Simulation summary

## Mn2Fe3Ga3 (Pmmm), (010) surface, ending in Mn2FeGa over Fe2Ga2
r2SCAN results
workfunction: 4.30 eV